Calculated properties

DFT (PBEsol) gives a neutral Zr-on-In antisite in Zr2InC [R-3m] (52-atom cell) a density of states within about 0.4 eV of the Fermi energy of 0.446 states/eV per atom. r2SCAN+rVV10 predicts that the point defect H_i^{0} in InZrHf2C [#123] (30-atom host supercell) has a density of states within about 0.4 eV of the Fermi energy of 0.458 states/eV per atom. r2SCAN+D3(BJ) predicts that a neutral Te vacancy (site 2 of 5) in La2Te5 [Cmcm] (28-atom cell) has a density of states within about 0.4 eV of the Fermi energy of 0.281 states/eV per atom. r2SCAN-L predicts that Pt5SSe9 [P3m1] (remark: doubtful) has a density of states within about 0.4 eV of the Fermi energy of 0.228 states/eV per atom. SCAN+rVV10 predicts that the point defect Ag_Pd in GaNiPd [#129] (1 out of 8) has a density of states within about 0.4 eV of the Fermi energy of 0.554 states/eV per atom. DFT (PBEsol) gives Ir4Y2Ge3Si [#115] a density of states within about 0.4 eV of the Fermi energy of 0.481 states/eV per atom. DFT-LDA predicts that the point defect V_Sc^{0} in Ga10NiCoSc2 [#123] (28-atom host supercell) has a density of states within about 0.4 eV of the Fermi energy of 0.359 states/eV per atom. r2SCAN meta-GGA gives NiPd3Se6 [#146] a density of states within about 0.4 eV of the Fermi energy of 0.513 states/eV per atom. optPBE-vdW predicts that a neutral H interstitial in Zr3ZnIn2 [P4/mmm] (24-atom cell) has a density of states within about 0.4 eV of the Fermi energy of 0.700 states/eV per atom. r2SCAN meta-GGA gives ScIn [P4/mmm] a density of states within about 0.4 eV of the Fermi energy of 0.800 states/eV per atom. vdW-DF2 gives PtIrSr2 [#160] a density of states within about 0.4 eV of the Fermi energy of 0.816 states/eV per atom. DFT (PBEsol) predicts that the point defect Ru_Ta^{0} in Ni4RuTa [#216] (24-atom host supercell) has a density of states within about 0.4 eV of the Fermi energy of 1.288 states/eV per atom, an electron spin polarization in an energy window around EF of -12.03 %, a M_tot per cell of 6.177 μ_B and a maximum atom-resolved spin moment of 0.367 μ_B.